{"formula": "α-quartz SiO₂(0001) (9.7 geminal silanols nm⁻²)", "case": "band of the Si-O stretch of OH bonded to Si (mixed with the antisymmetric Si-O stretch of OH bonded to Si; the higher in wavenumber of 2 such; 3 modes per cell) at the reacting site after the step O-H* + HfCl4 → O-HfCl3* + HCl, cell covering 1.4 square nanometres", "xc": "rev-vdW-DF2", "remark": "not checked against measurements; the product may have lower forms", "IR intensity per cell with the field normal to the surface [km/mol]": 49}
{"formula": "hydroxylated monoclinic HfO2(-111), with 2.3 terminal OH and 2.3 bridging OH per nm²", "case": "band of the bend of OH bonded to two Hf (the highest in wavenumber of 4 such; one mode per cell) at the reacting site after the step O-H* + RuCp2 → O-Ru(C5H5)* + CpH, 1.3 nm² cell", "xc": "PBEsol", "remark": "not checked against measurements; the product may have lower forms; rough, from few k-points", "IR band intensity per simulation cell (sum over both field directions parallel to the surface) [km/mol]": 110}
{"formula": "amorphous Si₃N₄ with 4.3 NH₂/nm² and 4.3 NH/nm²", "case": "band of the wag of NH2 bonded to Si (the higher in wavenumber of 2 such; one mode per cell) at the reacting site after the step N-H* + SiMe3(NMe2) → N-SiMe3* + HNMe2, cell covering 1.2 square nanometres", "xc": "PBEsol", "remark": "not checked against measurements; one small patch, and a learned potential made the glass; the product may have lower forms", "IR intensity per cell with the field normal to the surface [km/mol]": 11}
{"formula": "clean Si(001)-2×1", "case": "band of the rock of AsH2 bonded to Si (one mode per cell) at the reacting site after the step AsH3(g) → AsH2* + H* (at neighbouring atoms of two dimers in one row (bare Si and bare Ge)), 2.4 nm² cell", "xc": "PBEsol", "remark": "not checked against measurements; the product may have lower forms", "IR intensity per cell with the field normal to the surface [km/mol]": 3.2}